Calculated properties

formula & symmetry & system & theory & calculated maximum bandgap in the neighbourhood of the Fermi energy [eV] & calculated energy gap between occupied and unoccupied states [eV] \\
\hline
Y2CSe & P63/mmc & N substituting for C, 1 in 8 & HSE06 & 0.404 & 0.000 \\